{"compound": "sinoite (Si2N2O)", "system": "Al dopant on a Si site paired with a P dopant on a Si site, charge +1, spin 1/2, about C1 symmetry, nucleus: N with 2 Si at 1.76 to 1.77 Å and 1 Al at 1.92 Å, with the most spin", "method": "r2SCAN on HSE06 geometries", "remark": "in a test radical the isotropic part was over 25% off the all-electron value", "isotropic ¹⁴N hyperfine coupling a [MHz]": 38.7, "axial ¹⁴N hyperfine coupling b (A∥ = a + 2b) [MHz]": 31.2}
{"compound": "indium zinc oxide (amorphous, 1 In per 3 Zn)", "system": "Zn atom (bonded to 4 O and 1 H; to 4 O without the defect; 1.87 Å from the defect) at an O vacancy holding one H (charge -1; as H on metal; the missing O was bonded to 2 In and 1 Zn; nearest metals Zn at 1.9 Å, In at 2.1 Å, In at 2.2 Å, Zn at 2.6 Å and Zn at 2.9 Å)", "method": "DFT (r2SCAN)", "remark": "such values missed their lab check; a learned potential made the glass; it may ionize in a larger cell; metals trap two of the electrons, and in HSE06 such forms are almost never as stable as charge +1", "quadrupole coupling C_Q of ⁶⁷Zn [MHz]": -17.8, "field-gradient asymmetry η": 0.04}
{"compound": "the reaction CO* → C* + O* on Al/Co-terminated CoAl(110) precovered with 6.6 O per nm²", "system": "0.91 nm² cell", "method": "harmonic transition-state theory on rev-vdW-DF2", "remark": "this method missed its lab check on clean surfaces' barriers", "log10 of the backward rate constant in s⁻¹ (300 °C, per site at unit coverages)": -0.3}
{"compound": "indium gallium oxide (amorphous, 1 In per 2 Ga)", "system": "In atom (with a share of the trapped electrons; neighbours O at 2.13 and 2.17 Å; nearest metal Ga at 2.98 Å; 1.79 Å from the defect) at an O vacancy (charge 0; the missing O was bonded to 2 In and 2 Ga; nearest metals In at 1.8 Å, Ga at 2.1 Å, Ga at 2.1 Å, In at 2.6 Å and Ga at 3.3 Å)", "method": "LAK on r2SCAN geometries", "remark": "such values missed their lab check, which had only other elements; a learned potential made the glass", "quadrupole coupling C_Q of ¹¹⁵In [MHz]": -488, "field-gradient asymmetry η": 0.76}
{"compound": "MoSSe homobilayer with atomic sequence Se-Mo-S-S-Mo-Se from the bottom, on the sliding pathway from AbA BcB to AbA CaC", "system": "biaxially strained by +2%, stacking written from the bottom layer up, anion sites capitalized", "method": "r2SCAN+rVV10", "remark": "not checked against measurements", "lattice constant (fixed at the lone layer's with this strain) [Å]": 3.300, "magnitude of the electrostatic potential step across a lone MoSSe layer on this lattice [V]": 0.723, "change in the electrostatic potential step (vacuum above minus below) [mV]": 140.0, "switchable 2D polarization (half the magnitude of the change in the vertical dipole per area) [pC/m]": 0.620, "interlayer binding energy [meV/Å²]": 21.21, "sliding barrier [meV per unit cell]": 17.08}
{"compound": "α-cristobalite SiO2(101) with 4.9 single silanols per nm²", "system": "band of the antisymmetric deformation of CH3 bonded to N (12 modes per cell) at the reacting site before the step O-Mo(NMe2)3* → O-MoH(NMe2)2* + MeN=CH2 (earlier: Mo(NMe2)4 binds at O-H and loses NMe2 as HNMe2), 1.6 nm² cell", "method": "DFT-PBEsol", "remark": "such values missed their lab check in r2SCAN+rVV10", "harmonic wavenumber (intensity-weighted mean) [cm-1]": 1409}
{"compound": "indium zinc oxide (amorphous, 5 In per 1 Zn)", "system": "Zn atom (bonded to 4 O; 3.84 Å from the defect) at an O vacancy (charge 0; the missing O was bonded to 3 In and 1 Zn; nearest metals In at 2.1 Å, Zn at 2.1 Å, In at 2.1 Å, In at 2.4 Å and In at 3.8 Å)", "method": "LAK on r2SCAN geometries", "remark": "such values missed their lab check; a learned potential made the glass; it may ionize in a larger cell", "quadrupole coupling C_Q of ⁶⁷Zn [MHz]": -22.4}
{"compound": "HCOOH on the Ge(100)-(2×1):Cl surface, one Cl on every dimer atom", "system": "undissociated, 0.78 molecules/nm²", "method": "r2SCAN+rVV10", "deformation energy of the surface [eV]": 0.20, "deformation energy of the adsorbate [eV]": 0.04, "interaction energy of the deformed adsorbate and surface [eV]": -0.77, "nonlocal dispersion term of the adsorption energy [eV]": -0.23, "zero-point energy change on adsorption [eV]": 0.04, "highest harmonic wavenumber of the adsorbate [cm-1]": 3441}
{"compound": "CH3O on Rh(211) in the presence of preadsorbed Cp (1.7 × 10¹⁴ cm⁻²)", "system": "A = 1.78 nm²", "method": "rev-vdW-DF2", "remark": "the search may have missed a lower arrangement of the layer", "shortest bond from adsorbate O to surface Rh [Å]": 2.07, "C-H bond length within the adsorbate [Å]": 1.10, "C-O bond length within the adsorbate [Å]": 1.43}
{"compound": "wz-ZnO with a cation-site Be concentration of 8.33%", "system": "uniform switching path through layered-hexagonal, (0001) film, ε_biax = -3%, one quasirandom Zn44Be4O48 cell", "method": "r2SCAN+rVV10", "mean travel of the anions relative to the cations [Å]": 1.425, "effective charge of an anion over its travel [e]": -1.93}
{"compound": "clean Cu(111)", "system": "surface Cu atom (bonded to 9 Cu, and to O of the adsorbate; 0.1 Å above the adsorbate-free surface's top heavy atom; one of 3 alike) beside the adsorbed product of the step H2O → OH* + H* (H2O dissociates at a bond to H), areal coverage of 1.14 per square nanometer", "method": "r2SCAN+rVV10", "remark": "the product may have lower forms", "shortest bond length Cu-Cu [Å]": 2.45, "longest bond length Cu-Cu [Å]": 2.68, "bond length Cu-O (to the adsorbate) [Å]": 2.00}
{"compound": "wurtzite GaN", "space_group": "P63mc", "system": "Ca dopant on a Ga site paired with a Cd dopant on a Ga site, global-minimum configuration found for each charge state", "method": "hybrid DFT (HSE06)", "remark": "not checked against measurements", "change in formation energy at a hydrostatic volume change of -1.5% (charge -1, Fermi level at the valence band top) [meV]": 367, "change in formation energy at a hydrostatic volume change of +1.5% (charge -1, Fermi level at the valence band top) [meV]": -361, "change in formation energy at -2% biaxial strain in the (001) plane (charge -1, Fermi level at the valence band top) [meV]": 778, "change in formation energy at +2% biaxial strain in the (001) plane (charge -1, Fermi level at the valence band top) [meV]": -986, "change in formation energy at -1% strain under uniaxial stress along [100] in the most favourable orientation (charge -1, Fermi level at the valence band top) [meV]": 94, "change in formation energy at +1% strain under uniaxial stress along [100] in the most favourable orientation (charge -1, Fermi level at the valence band top) [meV]": -182}
{"compound": "h-BN-like ZnS with 33.3% Cd substitution on the cation sublattice, layers constrained to be planar", "system": "0 GPa, Zn32Cd16S48 quasirandom supercell, single configuration", "method": "r2SCAN+rVV10", "remark": "not checked against measurements", "lattice constant a [Å]": 4.082, "lattice constant c [Å]": 5.801}
{"compound": "excess Ni atom in non-crystalline Hf2Si2O5N2", "system": "charge state 0, averaged over the lowest-energy site in each cell", "method": "r2SCAN+rVV10 on r2SCAN geometries", "remark": "not checked against measurements; a learned potential made the glass", "solution energy (against bulk Ni) [eV]": 1.13, "solution energy (against a free Ni atom) [eV]": -3.72}
{"compound": "single ruthenium adatom at the B-type step edge, with its triangular microfacet, on hafnium (0001)", "method": "transition-state theory on PBEsol", "remark": "the same calculation in r2SCAN+rVV10 missed its lab check on barriers; the adatom is metastable, as it's lower once it enters or rearranges the surface; only a scale, as the barrier is under 3 kT", "rate per path of hopping along the step's foot (25 °C) [s⁻¹]": 1.6e+11, "rate per path of hopping along the step's foot (100 °C) [s⁻¹]": 2.7e+11, "rate per path of hopping along the step's foot (250 °C) [s⁻¹]": 5.2e+11, "rate per path of hopping along the step's foot (400 °C) [s⁻¹]": 7.5e+11}
{"compound": "a-InGaZnO4", "system": "Zn atom (neighbours O at 1.83, 1.86 and 1.97 Å; nearest metal Zn at 2.76 Å; 3.94 Å from the defect) at interstitial H (charge +1; as a hydroxyl; nearest metals Zn at 2.6 Å, In at 2.6 Å, Ga at 2.6 Å, In at 2.7 Å and Zn at 2.8 Å)", "method": "HSE06 ΔSCF on r2SCAN geometries", "remark": "not checked against measurements; a learned potential made the glass; includes a lasting rearrangement of the glass; without the cell's charged background, about 0.2 eV higher per unit of positive charge", "core-level Zn 2p binding-energy shift (relative to its element's mean in the defect-free film) [eV]": 0.70}
{"compound": "polar o-phase (Pca21) Hf0.5Zr0.5O2 (111) layer between two grounded Rh (111) contacts", "system": "6 cation planes thick, ordered alloy, fcc Rh strained to fit the film, abrupt single-domain model, polarization counted from cubic fluorite, with 1/2 O added and 1/2 H added for each outermost cation at its top interface, polarized away from the top interface, at the interface that the polarization points away from", "method": "r2SCAN+rVV10", "remark": "not checked against measurements", "distance from the film's outermost cations to the electrode's first plane [Å]": 3.58, "buckling of the electrode's first plane [Å]": 0.19, "Bader charge of the nearer half of the electrode [e/nm²]": 2.86, "mean Bader charge of the film's outermost H [e]": 0.60, "mean Bader charge of the film's outermost O [e]": -1.21, "greatest height of the film's H beyond its outermost cations [Å]": 1.76}
{"compound": "Al(CH3CH(CH2)CH3)2(EtC5H4) on an Al/Ru-terminated RuAl(110) slab", "method": "optB88-vdW//rev-vdW-DF2", "remark": "the same calculation in rev-vdW-DF2 missed its lab check on binding energies; an adsorbate's ring lies on the surface, and has nearly left its metal; some starts fell apart, so it may be short-lived", "harmonic free energy of adsorption at 10 Pa (200 °C) [eV]": -1.79, "harmonic free energy of adsorption at 10 Pa (300 °C) [eV]": -1.42, "harmonic free energy of adsorption at 10 Pa (400 °C) [eV]": -1.06}
{"compound": "SiO2 on the {0001} faces of 4H-SiC (structural model 4)", "system": "C atom (bonded to 2 H at 1.09 to 1.10 Å and 2 C at 1.61 Å; bonded to the added H; 0.5 Å into the 4H-SiC from the interface at the Si face (0001) of 4H-SiC) at a regular C-C bond with added 2 H (charge 0; 0.6 Å into the 4H-SiC from the interface at the Si face (0001) of 4H-SiC) in a stack", "method": "PBEsol ΔSCF on HSE06 geometries", "remark": "atoms' shifts narrowly missed their lab check; one small model of the interface; the named bond stays whole, and another breaks", "core-level C 1s binding-energy shift (relative to the mean line inside the 4H-SiC without the defect) [eV]": 2.11, "initial-state part of the C 1s shift (relative to the mean line inside the 4H-SiC without the defect) [eV]": 1.43, "final-state (screening) part of the C 1s shift (relative to the mean line inside the 4H-SiC without the defect) [eV]": 0.68}
{"compound": "CoCl2 adsorbed on Si-terminated CoSi2(111) precovered with 5.4 Co per nm²", "system": "1.12 nm² cell", "method": "rev-vdW-DF2", "remark": "this method missed its lab check on clean surfaces", "adsorption energy (negative if bound) [eV]": -3.98, "change in adsorption energy from the clean surface (positive if weaker) [eV]": -0.43}
{"compound": "zinc-blende SiGe", "system": "Sn dopant on a Ge site paired with a Si vacancy defect, ordered alloy, lowest-energy configuration for each charge state", "method": "DFT (r2SCAN)", "remark": "the spin is unsure; not checked against measurements", "lowest principal value of the elastic dipole (positive if it expands the crystal) (charge 0) [eV]": -16.0, "middle principal value of the elastic dipole (positive if it expands the crystal) (charge 0) [eV]": -0.1, "highest principal value of the elastic dipole (positive if it expands the crystal) (charge 0) [eV]": -0.1}
{"compound": "amorphous indium gallium zinc oxide with an atomic ratio of In:Ga:Zn = 1:4:1", "system": "Ga atom (bonded to 4 O; 2.89 Å from the defect) at an O vacancy holding one H (charge +1; as H on metal; the missing O was bonded to 2 Ga and 1 Zn; nearest metals Ga at 1.7 Å, Ga at 2.2 Å, Zn at 2.7 Å, Ga at 2.9 Å and Ga at 3.5 Å)", "method": "LAK on r2SCAN geometries", "remark": "such values missed their lab check; a learned potential made the glass", "quadrupole coupling C_Q of ⁷¹Ga [MHz]": -17.2}
{"compound": "vapor-phase conversion of TiBr4 and In(CH3)3 into Ti(CH3)Br3 and In(CH3)2Br by exchange of ligands", "method": "r2SCAN-D4//ωB97X-D3(BJ)", "remark": "not checked against measurements", "reaction enthalpy at 298 K [kJ/mol]": -16.1}
{"compound": "hexagonal V2AlC", "space_group": "P63/mmc", "system": "Cl diffusing interstitially", "method": "DFT (r2SCAN)", "remark": "not checked against measurements", "migration barrier for diffusion in three dimensions (without zero-point energy) [eV]": 4.77, "migration barrier for diffusion in three dimensions (with zero-point energy) [eV]": 4.77}
{"compound": "hexagonal Pd2Si", "space_group": "P-62m", "system": "V_Pd–C complex, lowest in energy of the symmetry-distinct Pd sites", "method": "DFT (r2SCAN)", "remark": "not checked against measurements", "log10 of the vacancies per host atom needed to trap half of the C (100 °C)": -4.2, "log10 of the vacancies per host atom needed to trap half of the C (400 °C)": -2.8, "log10 of the vacancies per host atom needed to trap half of the C (800 °C)": -2.2}
{"compound": "CaTiO3-based perovskite alloy with 4 Ba on the Ca sublattice and 4 Hf on the Ti sublattice per 8 formula units", "system": "single quasirandom supercell with P1 symmetry at zero stress, pseudocubic axes a, b, c from shortest to longest", "method": "PBEsol on r2SCAN+rVV10 geometries", "remark": "not checked against measurements", "mean Born effective charge of Ca along a [e]": 2.57, "mean Born effective charge of Ca along b [e]": 2.59, "mean Born effective charge of Ca along c [e]": 2.49, "mean Born effective charge of Ba along a [e]": 2.70, "mean Born effective charge of Ba along b [e]": 2.72, "mean Born effective charge of Ba along c [e]": 2.84}
{"compound": "the reaction CHCHCCH* → C2H2* + CHC* on Ir(100)", "method": "harmonic transition-state theory on r2SCAN+rVV10//rev-vdW-DF2", "remark": "the same calculation in rev-vdW-DF2 missed its lab check on barriers", "log10 of the forward rate constant in s⁻¹ (200 °C)": 0.8, "log10 of the forward rate constant in s⁻¹ (300 °C)": 3.0, "log10 of the forward rate constant in s⁻¹ (400 °C)": 4.5, "log10 of the backward rate constant in s⁻¹ (300 °C, per site at unit coverages)": -1.0}
{"compound": "In on P's site near the interface of Al2O3 on In-terminated InP(001)", "system": "7.8 Å into the InP from interface 2, the lower cation-terminated (001) face of InP against Al2O3, at a site bonded to 4 In", "method": "hybrid DFT (HSE06)", "remark": "one site in one model; this method missed its lab check", "isotropic In-115 hyperfine coupling of the atom with the most spin (charge state +2) [MHz]": -219.9}
{"compound": "aqueous Si-O bond scission in Si(NH2)3-OSiH3, a silicon oxynitride cluster, by HF in the presence of H3PO4", "system": "3 additional explicit water molecules, 1 M preassociated etchant, associative pathway", "method": "LC-ωPBE-D3(BJ)/SMD//B3LYP-D4", "remark": "this method missed its lab check", "Gibbs energy of the fourth transition state relative to the separated reactants (Si-O forms and H transfer, 25 °C) [kJ/mol]": -45.3, "Gibbs energy of the fourth intermediate relative to the separated reactants (adduct, 25 °C) [kJ/mol]": -147.4, "Gibbs energy of the fifth transition state relative to the separated reactants (Si-O breaks and 2 H transfers, 25 °C) [kJ/mol]": -45.1, "Gibbs energy of the product complex relative to the separated reactants (25 °C) [kJ/mol]": -90.3}
{"compound": "amorphous indium gallium zinc oxide with an atomic ratio of In:Ga:Zn = 3:1:2", "system": "O atom (neighbours Zn at 1.97 Å (which has 4 O), In at 2.10 Å (6 O), In at 2.19 Å (4 O), In at 2.42 Å (7 O); 3.58 Å from the defect) at an O vacancy (charge 0; the missing O was bonded to 3 In and 1 Ga; nearest metals In at 1.9 Å, In at 2.1 Å, In at 2.3 Å, Ga at 2.9 Å and Zn at 3.3 Å), broadening of 1 eV, energy axis shifted so the ZnO peak matches experiment", "method": "r2SCAN with half a core hole", "remark": "such values missed their lab check; a learned potential made the glass", "onset of the O K-edge absorption (where the cross-section reaches 0.25 Mb) [eV]": 530.90, "centroid of the O K-edge absorption (over 528 to 548 eV) [eV]": 538.44, "peak energy of the O K-edge absorption (1st of 4 peaks) [eV]": 533.7, "peak energy of the O K-edge absorption (2nd of 4 peaks) [eV]": 536.7, "peak energy of the O K-edge absorption (3rd of 4 peaks) [eV]": 541.6, "peak energy of the O K-edge absorption (4th of 4 peaks) [eV]": 546.8}
{"compound": "homogeneous gas-phase protolytic reaction between SiBr2F2 and HF producing SiBrF3 and HBr", "method": "PW6B95-D3(BJ)//ωB97X-D3(BJ)", "remark": "the same calculation in ωB97M-V missed its lab check on activation energies", "activation enthalpy at 298 K (from separated reactants, singlet path) [kJ/mol]": 100.8}
{"compound": "6-layer WS2 in AbA BcB CaC BcB CaC AbA stacking", "system": "stacking written from the bottom layer up, anion sites capitalized", "method": "r2SCAN+rVV10", "remark": "not checked against measurements", "interlayer binding energy (per interface) [meV/Å²]": 22.39}